Computed values

Crystal & Symmetry & Case & Functional & Remark & Result & experiment \\
\hline
N$_6$Nb$_5$Zr & R32 & - & PBEsol & - & ρ(300 K) 24 μΩ cm & - \\
CaInLiS$_3$ & C2/m & - & HSE06 & - & computed minimum direct energy gap 2.571 eV & - \\
CuLaO$_2$ & C2/m & - & r2SCAN & - & computed band gap 2.8 eV & - \\
ordered Ba$_{0.75}$Sr$_{0.25}$InN & I4mm & - & SG4 & - & DOS within ~0.4 eV of E$_F$ 0.234 states/eV per atom; formation energy referenced to the P4/nmm phases of SrInN and BaInN 11.19 meV per atom & - \\
Cs5AuO2Te & P4/mmm & - & r2SCAN & - & atomic volume 39 Å3/atom & - \\
SC16 GaAs & Pa-3 & - & HSE06 & doubtful: it includes the strain energy of another functional's geometry & formation energy -0.3 eV per atom & GaAs (F-43m): formation enthalpy -17 kcal/mol, or -0.369 eV/atom (298 K) \\
HfPtRh & P6$_3$/mmc & - & r2SCAN & - & formation energy -1.0 eV per atom & - \\
PbGeCl2I2 & P-1 & on the lattice of SnPbCl2I2 & rVV10 & - & nearest-neighbor distance averaged over all atoms 2.752 Å; mean distance d$_{avg}$ of the 5 nearest atoms from the Ge site 2.863 Å & - \\
Mo4CuPt3 & Amm2 & - & HSE06 & - & computed band gap 0.0 eV & - \\
CrO$_2$Sn & P6$_3$/mmc & (11-20) plane strained biaxially by +1.5% & r2SCAN+rVV10 & - & magnetic moment per atom 0.7 Bohr magnetons per atom & - \\
AsHfPTa & P-6m2 & - & rVV10 & doubtful: it includes the strain energy of another functional's geometry & formation energy -0.7 eV per atom & - \\
Nb3Ir2NiZnAl2 & Amm2 & - & r2SCAN & - & formation energy -0.6 eV per atom & - \\
Cu$_2$GeSSe$_2$ & Cmc2$_1$ & - & MACE-MPA-0 (machine-learned potential) & - & atomic volume 21 Å3/atom & - \\
CrPt$_4$V & Pmmm & [010] axis strained uniaxially by -1.5% & PBEsol+DMFT & - & long-time d-shell moment in the paramagnet (maximum over sites) 2.551 μ_B; instantaneous d-shell moment (maximum over sites) 3.122 μ_B & - \\
ordered Mg$_{0.4}$Zn$_{0.6}$S$_{0.8}$Se$_{0.2}$ & I-4m2 & - & r2SCAN & - & formation energy -1.2 eV per atom & - \\
NaAlP2Se4S2 & P1 & - & PET-MAD-S 1.6+D3(BJ) (machine-learned potential) & - & G$_{Hill}$ 16.26 GPa; VRH Young's modulus 40.83 GPa; maximum phonon frequency at Γ (simulation cell) 521.6 cm⁻¹; formation energy referenced to the C2 phases of NaAlP$_2$Se$_6$ and NaAlP$_2$S$_6$ 5.574 meV per atom; VRH Poisson's ratio 0.255 & - \\
ordered Ga$_{0.5}$Al$_{0.5}$BP$_2$ & Pm & (100) plane strained biaxially by -0.8% & r2SCAN & - & strain energy per atom 1.789 meV per atom; mean in-plane normal stress in the tension-positive convention -2.278 GPa & - \\
Ta2NbC2 & C2/c & - & PET-OMat-S (machine-learned potential) & - & formation energy -0.6 eV per atom & - \\
AgCuHfPt & I-4m2 & - & PBEsol & - & θ$_D$ from the mean sound velocity 249.0 K & - \\
NbSe$_2$Sn & P-6m2 & - & LAK & - & DOS within ~0.4 eV of E$_F$ 0.410 states/eV per atom & - \\
ZrSnS2Te2 & P3m1 & - & mBEEF & - & DOS within ~0.2 eV of E$_F$ 0.160 states/eV per atom & - \\
ordered ZnSe$_{0.8}$Te$_{0.2}$ & I-4m2 & (100) biaxial strain, ε$_∥$ = +2%, ε$_⊥$ = 0 & Stillinger-Weber (force field) & - & strain energy per atom 9.641 meV per atom; mean in-plane normal stress in the tension-positive convention 3.132 GPa & - \\
Hf$_2$RuTa$_2$ & I4/mmm & - & BLYP & - & formation energy -0.1 eV per atom & - \\
TaV2 & I4/mmm & on the lattice of ZrV2 & r2SCAN & doubtful & phonon-limited in-plane resistivity ρ$_{ab}$ at 300 K 60.44 μΩ cm; ρ$_c$ (phonon-limited, 300 K) 120.4 μΩ cm; electron-phonon interaction constant lambda 2.136; electronic mean free path ℓ at 300 K 0.911 nm & - \\
Ag$_2$Au$_3$ & C2/m & - & SevenNet-l3i5 (machine-learned potential) & - & atomic volume 18 Å3/atom & - \\
Bi$_2$NaO$_6$Sc & R3 & (0001) plane strained biaxially by +1.5% & r2SCAN & - & computed minimum direct energy gap 1.002 eV & - \\
BiFeNaO$_6$Ti & R3 & - & SevenNet-0 (machine-learned potential) & - & G$_{Hill}$ 39.82 GPa; VRH Young's modulus 104.3 GPa; second-order elastic constant C$_{11}$ 171.9 GPa; second-order elastic constant C$_{12}$ 81.72 GPa; second-order elastic constant C$_{13}$ 48.23 GPa; second-order elastic constant C$_{33}$ 136.2 GPa & - \\
ordered Mg$_{0.25}$Cd$_{0.75}$Te & P-43m & - & HSE06 & - & computed band gap 1.9 eV & - \\
Ir$_3$V & Pmmn & - & HSE06 & - & DOS within ~0.2 eV of E$_F$ 0.448 states/eV per atom & - \\
B$_4$CO$_4$ & I-4 & pressure: 5 GPa & LC-ωPBE & - & computed band gap 12.6 eV & - \\
Co$_3$NiZr$_8$ & P422 & - & PBEsol & - & DOS within ~0.4 eV of E$_F$ 1.188 states/eV per atom; G$_{Hill}$ 27.20 GPa; VRH Young's modulus 76.20 GPa; maximum phonon frequency at Γ (simulation cell) 218.9 cm⁻¹; formation energy referenced to the I4/mcm phases of Zr$_2$Co and Zr$_2$Ni -0.150 meV per atom; VRH Poisson's ratio 0.401 & - \\
NiSbTe & Pmn2$_1$ & - & r2SCAN+SOC & - & atomic volume 22 Å3/atom & - \\